Within r2SCAN meta-GGA, orthorhombic TcNbB₃ (Cmcm) is found to have a cell volume per atom of 9.5 Å3/atom. Within HSEsol, of the electrons alone, at long wavelengths, tetragonal Zn₄MgTe₅ (I-4) is found to have a double refraction of 0.001 and an index of refraction (n) of 2.626. Within HSE06+D3, monoclinic GaH₂P₃O₁₀·2H₂O (P2/c) is found to have a computed direct band gap of 7.51 eV, a ρ of 2.65 g/cm^3 and an energy relative to the most stable decomposition products of 11 meV atom⁻¹. Within r2SCAN+rVV10, trigonal LiPo₄Te₃ (P3₁21) is found to have a cell volume per atom of 33.5 Å3/atom. rhombohedral RhCrF₆ (R-3) (temperature: 300) was studied in Boltzmann equation in the hybrid HSE06 (remark: without scattering by spins), where its directionally averaged HSE06 κL at 300 K equals 19.4 W/mK, its phonon thermal conductivity κph in the direction where it is lowest, from the Boltzmann equation with HSE06 at 300 K equals 16.48 W/mK and its κL anisotropy (max/min) at 300 K from the HSE06 phonon BTE equals 1.54. Cu4CdZnO8 (F-43m) was studied in HSE06 hybrid DFT, where its computed band gap Eg equals 1.46 eV. A (001) slab of tetragonal calcium metavanadate (I4/mmm) was studied in r2SCAN meta-GGA, where its specific surface energy equals 0.04 J m⁻². Within r2SCAN meta-GGA, rhombohedral Al₄LiNa₁₁F₂₄ (R-3) is found to have a ρ of 3.00 g/cm^3, an energy relative to the most stable decomposition products of 14 meV atom⁻¹ and a cohesive energy Ec of 4.62 eV per atom. Within r2SCAN meta-GGA, Ag5CdSi (P4/mmm) is found to have a transport spin polarization (negative if minority spins dominate) of 0.00 %, a ħω_p (minimum over directions) of 6.79 eV, a free-carrier plasma frequency along the direction where it is highest of 7.21 eV, a ρλ product of 10.9 10⁻¹⁶ Ω m², a minimum ρλ over the transport axes of 10.4 10⁻¹⁶ Ω m² and a ρ0λ along the worst transport axis of 12.0 10⁻¹⁶ Ω m². Within r2SCAN meta-GGA, PbBi4Ta2O11Te (P2/c) is found to have a magnetization M of 0.00 μB/atom. Within r2SCAN meta-GGA, cubic IrSi₂ (Fm-3m) is found to have a bulk modulus of 201 GPa. A (10-11) slab of rhombohedral TaZr₆Ba₆TlO₂₁ (R-3) was studied in r2SCAN meta-GGA, where its specific surface energy equals 1.50 J m⁻². cubic ScHS (P2₁3) was studied in r2SCAN meta-GGA, where its cell volume per atom equals 14.5 Å3/atom. Within Kwant, on bands from HSE06 with spin-orbit coupling, orthorhombic silver metasilicate (P2₁2₁2₁) is found to have a peak forward tunneling current density of -4.2 log₁₀ of A/cm², a tunneling resistance-area product (RA) at zero bias of 2.3 log₁₀ of Ω cm² and a tunnel current density J_tun at a reverse voltage of 0.3 V of -0.8 log₁₀ of A/cm². trigonal Nb₂LiKSe₄ (P-3m1) was studied in TASK, where its TASK-calculated energy separation between the lowest direct gap and the fundamental gap equals 0.31 eV. A (101) slab of tetragonal cesium aluminate (I4/mmm) was studied in r2SCAN meta-GGA, where its specific surface energy equals 0.81 J m⁻². Within HSE06 hybrid DFT, K2BaS2 (P-3m1) is found to have a cell volume per atom of 32.8 Å3/atom. LiO2 (P63/mmc) was studied in r2SCAN meta-GGA (remark: the magnetic order is undecided), where its largest local moment equals 0.32 μ_B, its μ_0M_s equals 0.00 T, its absolute DOS spin polarization at EF equals 0.00 % and its energy of the lowest non-ferromagnetic order relative to the ferromagnetic state equals -2 meV per magnetic atom. Within time-dependent r2SCAN, tetragonal Be₂LiBS₄ (I-4) is found to have a main EELS peak energy (TDDFT) of 21.3 eV. LT-lithium cobalt oxide was studied in DD-r2SCANH, where its computed band gap Eg equals 4.49 eV. hexagonal Nb₂Ta₅ (P6/mmm) was studied in r2SCAN meta-GGA, where its shear modulus μ equals 40 GPa and its Young's modulus equals 112 GPa. Within r2SCAN+rVV10, cubic PoTe (Fm-3m) is found to have a cell volume per atom of 34.2 Å3/atom. tetragonal BeMgS₂ (I-42d) was studied in HSEsol, where its E_f equals -1.35 eV per atom. Within r2SCAN+rVV10, TiNbS4 (P2/m) is found to have a plasma energy along the a direction of 3.81 eV, an unscreened plasma frequency along b of 4.34 eV, a c-axis plasma frequency of 1.27 eV and a free-carrier plasma frequency along the direction where it is highest of 4.34 eV. hexagonal MgSc₃B₈ (P6/mmm) was studied in r2SCAN meta-GGA, where its E_f equals -0.72 eV per atom. Within r2SCAN meta-GGA, tetragonal ReHf₂B₂ (P4/mbm) is found to have a bulk modulus of 242 GPa. orthorhombic InAgK₂Sb₂ (Ibam) was studied in r2SCAN+rVV10, where its cell volume per atom equals 31.0 Å3/atom. Li4NiGa2 (R-3m) was studied in r2SCAN meta-GGA, where its orientationally averaged coefficient of linear thermal expansion αL at 300 K from fully quasiharmonic r²SCAN calculations equals 36.8 10⁻⁶/K, its degree of cancellation of the positive thermal expansivity contribution by negative-γ phonon modes at T = 300 K (r2SCAN meta-GGA) equals 0.00 % and its product of the modulus of elasticity E and the squared mean coefficient of linear thermal expansion at 300 K from r²SCAN equals 70.4 J/(m³ K²). Within r2SCAN+rVV10, Cd2ZnAsI3 (Pm) is found to have a lattice contribution to the thermal conductivity along a at 300 K (Boltzmann transport, r2SCAN functional) of 0.68 W/mK, a lattice thermal cond. κ_latt ∥ b (T = 300 K, r2SCAN, Boltzmann eq.) of 0.79 W/mK, a lattice thermal conductivity along the c axis at 300 K (BTE, r2SCAN) of 0.39 W/mK, a r2SCAN BTE mean free path Λ50 at 50% thermal conductivity accumulation at 300 K of 13.4 nm, a directionally averaged lattice thermal conductivity κl at 300 K for a monoisotopic composition (Peierls–Boltzmann equation, r2SCAN) of 0.62 W/mK and a 4-phonon to total scattering rate ratio for heat-carrying modes (phonon BTE, r2SCAN, 300 K) of 30.1 %. tetragonal Au₂YO₄ (I4₁/a) was studied in r2SCAN meta-GGA, where its cell volume per atom equals 12.9 Å3/atom. rhombohedral Sc₂SeS (R3m) was studied in derived from Boltzmann transport at a constant relaxation time (r2SCAN's bands fitted to HSE06's, with spin-orbit coupling), and from Boltzmann transport with scattering in proportion to the density of states (r2SCAN's bands fitted to HSE06's, with spin-orbit coupling), where its thermopower of the undoped material at 300 K on which the two transport models agree equals -7 μV K⁻¹. Within HSE06 hybrid DFT, orthorhombic ZnHg₂S₃ (Imm2) is found to have a computed band gap Eg of 1.14 eV.